Computed values

[r2SCAN+rVV10] Pca2₁ ZrO2 with 6.25% Mg on cation sites, compensated by vacancies on 3.12% of O sites, epitaxial constraint: polar phase (001), biaxial strain -2%, orientation of lowest energy for this phase, 1 SQS, Zr30Mg2O62: crystal volume per cation-sublattice site = 33.62 Å3, mean in-plane stress (tensile positive) = -2.4 GPa